Simulation summary

* gaseous NbF5(SMe2): PBE0-D3(BJ) dipole moment 4.63 D, ε_HOMO -8.21 eV, calculated HOMO/LUMO gap, ΔE_H-L 5.65 eV, ZPVE 234.2 kJ mol⁻¹, standard absolute molar entropy, 298 K 472 J/(mol K), harmonic frequency of the mode with the highest IR intensity 672 cm-1
* gaseous Hf(NMe2)(OMe)3: PBE0-D3(BJ) dipole moment 0.46 D, ε_HOMO -5.88 eV, calculated HOMO/LUMO gap, ΔE_H-L 5.60 eV, ZPVE 537.9 kJ mol⁻¹, standard absolute molar entropy, 298 K 583 J/(mol K), harmonic frequency of the mode with the highest IR intensity 1225 cm-1
* gaseous HfF4(NHMe2), name: (dimethylamine)tetrafluorohafnium: ωB97M-V without VV10//ωB97X-D3(BJ) dipole moment 5.82 D
* gaseous WEtF5: PBE0-D3(BJ) dipole moment 2.45 D, ε_HOMO -8.97 eV, calculated HOMO/LUMO gap, ΔE_H-L 5.06 eV, ZPVE 201.8 kJ mol⁻¹, standard absolute molar entropy, 298 K 425 J/(mol K), harmonic frequency of the mode with the highest IR intensity 700 cm-1
* gaseous Ga(C7H13N)(N3)H2 (C7H13N has SMILES C1CN2CCC1CC2), from the crystal with space group P21/c, 8 formula units per primitive cell, an ordered model of a disordered crystal: rev-vdW-DF2 dipole moment 7.75 D, mean r(Ga–N) 2.025 angstrom
* gaseous Ru(O)H2, name: dihydridooxoruthenium: ωB97M-V without VV10//ωB97X-D3(BJ) dipole moment 3.21 D
* gaseous Hf(SiH3)F3: ωB97X-D3(BJ) dipole moment 0.34 D
* an isolated pair of neutral Co and Y atoms, lowest electronic state found, positive if the Y end is positive: scalar-relativistic r2SCAN electric dipole moment at an internuclear distance of 0.6 Å 0.05 D, electric dipole moment at an internuclear distance of 0.7 Å 0.58 D, electric dipole moment at an internuclear distance of 0.8 Å 1.26 D, electric dipole moment at an internuclear distance of 0.9 Å 2.21 D, electric dipole moment at an internuclear distance of 1 Å 2.73 D, electric dipole moment at an internuclear distance of 1.1 Å 2.96 D
* gaseous 4-CF3C6H4NH2, name: 4-(trifluoromethyl)aniline: ωB97M-V without VV10//ωB97X-D3(BJ) dipole moment 4.60 D, isotropic static electronic polarizability 14.3 Å³
* gaseous GeCl2(PMe3), name: dichloro(trimethylphosphine)germanium: ωB97M-V without VV10//ωB97X-D3(BJ) dipole moment 6.68 D
* gaseous Si(NMe2)(OMe)2, name: (dimethylamido)dimethoxosilicon: ωB97M-V without VV10//ωB97X-D3(BJ) dipole moment 1.10 D
* gaseous MnH(CO)2, name: dicarbonylhydridomanganese: ωB97M-V without VV10//ωB97X-D3(BJ) (remark: a ground state's spin is unsure) dipole moment 2.51 D
* gaseous MoSF3, name: trifluorosulfidomolybdenum: ωB97M-V without VV10//ωB97X-D3(BJ) dipole moment 0.39 D
* isolated K⁰–Mn⁰ atom pair, lowest state identified, negative values mean the manganese end is negative: scalar-relativistic r2SCAN electric dipole moment at an internuclear distance of 3 Å -1.81 D, electric dipole moment at an internuclear distance of 3.25 Å -2.44 D
* gaseous [Sc(nPr)3]2: PBE0-D3(BJ) dipole moment 0.03 D, ε_HOMO -5.97 eV, calculated HOMO/LUMO gap, ΔE_H-L 5.18 eV, ZPVE 1447.6 kJ mol⁻¹, standard absolute molar entropy, 298 K 874 J/(mol K), harmonic frequency of the mode with the highest IR intensity 3032 cm-1
* gaseous FeF2(CO), name: carbonyldifluoroiron: ωB97M-V without VV10//ωB97X-D3(BJ) dipole moment 2.60 D
* gaseous Si(NMe2)2: PBE0-D3(BJ) dipole moment 2.01 D, ε_HOMO -5.84 eV, calculated HOMO/LUMO gap, ΔE_H-L 5.12 eV, ZPVE 435.8 kJ mol⁻¹, standard absolute molar entropy, 298 K 393 J/(mol K), harmonic frequency of the mode with the highest IR intensity 2995 cm-1
* gaseous TaCl5(OH2), name: aquapentachlorotantalum: ωB97M-V without VV10//ωB97X-D3(BJ) dipole moment 3.23 D
* gaseous RuC8H7O2, the monomer of Ru2(C5H4Me)2(CO)4, from the crystal with space group P21/c, 2 formula units per primitive cell: rev-vdW-DF2 dipole moment 4.30 D
* an isolated pair of neutral Xe and Au atoms, lowest electronic state found, positive if the Au end is positive: scalar-relativistic r2SCAN electric dipole moment at an internuclear distance of 0.9 Å 0.01 D, electric dipole moment at an internuclear distance of 1 Å -1.25 D, electric dipole moment at an internuclear distance of 1.1 Å -2.08 D, electric dipole moment at an internuclear distance of 1.2 Å -2.29 D, electric dipole moment at an internuclear distance of 1.3 Å -2.22 D, electric dipole moment at an internuclear distance of 1.4 Å -2.12 D
* gaseous Mo(OSiH3)(OH)Cl4: ωB97X-D3(BJ) dipole moment 1.50 D
* isolated H⁰–Ti⁰ atom pair, lowest state identified, negative values mean the titanium end is negative: scalar-relativistic r2SCAN electric dipole moment at an internuclear distance of 0.6 Å 1.03 D, electric dipole moment at an internuclear distance of 0.7 Å 1.22 D, electric dipole moment at an internuclear distance of 0.8 Å 1.26 D, electric dipole moment at an internuclear distance of 0.9 Å 1.24 D, electric dipole moment at an internuclear distance of 1 Å 1.26 D, electric dipole moment at an internuclear distance of 1.1 Å 1.30 D
* gaseous Rh(C5Me5)(chd), chd: 1,3-cyclohexadiene: PBE0-D3(BJ) dipole moment 1.39 D, ε_HOMO -5.11 eV, calculated HOMO/LUMO gap, ΔE_H-L 4.80 eV, ZPVE 912.3 kJ mol⁻¹, standard absolute molar entropy, 298 K 577 J/(mol K), harmonic frequency of the mode with the highest IR intensity 3036 cm-1
* isolated Rb⁰–Zr⁰ atom pair, lowest state identified, negative values mean the zirconium end is negative: scalar-relativistic r2SCAN electric dipole moment at an internuclear distance of 0.7 Å -0.98 D, electric dipole moment at an internuclear distance of 0.8 Å -0.95 D, electric dipole moment at an internuclear distance of 0.9 Å -0.65 D, electric dipole moment at an internuclear distance of 1 Å -0.25 D, electric dipole moment at an internuclear distance of 1.1 Å -0.86 D, electric dipole moment at an internuclear distance of 1.2 Å -0.52 D
* gaseous Mo(OH)ClF4: ωB97X-D3(BJ) dipole moment 3.25 D
* gaseous HfF4(NH3): PBE0-D3(BJ) dipole moment 5.55 D, ε_HOMO -10.34 eV, calculated HOMO/LUMO gap, ΔE_H-L 9.41 eV, ZPVE 121.9 kJ mol⁻¹, standard absolute molar entropy, 298 K 393 J/(mol K), harmonic frequency of the mode with the highest IR intensity 629 cm-1
* gaseous Ru(dmbd)(CO)2, name: dicarbonyl(2,3-dimethylbutadiene)ruthenium: ωB97M-V without VV10//ωB97X-D3(BJ) dipole moment 3.09 D
* isolated Cr⁰–Ru⁰ atom pair, lowest state identified, negative values mean the ruthenium end is negative: scalar-relativistic r2SCAN electric dipole moment at an internuclear distance of 0.6 Å -0.89 D, electric dipole moment at an internuclear distance of 0.7 Å -1.21 D, electric dipole moment at an internuclear distance of 0.8 Å -1.04 D, electric dipole moment at an internuclear distance of 0.9 Å -1.09 D, electric dipole moment at an internuclear distance of 1 Å -1.54 D, electric dipole moment at an internuclear distance of 1.1 Å -1.29 D
* gaseous Mo(PMe3)2, name: bis(trimethylphosphine)molybdenum: ωB97M-V without VV10//ωB97X-D3(BJ) dipole moment 0.01 D
* gaseous SnHEt3: PBE0-D3(BJ) dipole moment 0.68 D, ε_HOMO -7.16 eV, calculated HOMO/LUMO gap, ΔE_H-L 6.95 eV, ZPVE 528.8 kJ mol⁻¹, standard absolute molar entropy, 298 K 463 J/(mol K), harmonic frequency of the mode with the highest IR intensity 1872 cm-1
* gaseous SiF2I2: PBE0-D3(BJ) electric dipole moment 1.19 D, ε_HOMO -8.10 eV, calculated energy gap between the HOMO and LUMO 6.43 eV, zero-point vibrational energy 21.5 kJ mol⁻¹, S⦵ at 298 K 363 J/(mol K)
* gaseous Ir(CO)(NH3), name: ammine(carbonyl)iridium: ωB97M-V without VV10//ωB97X-D3(BJ) dipole moment 6.86 D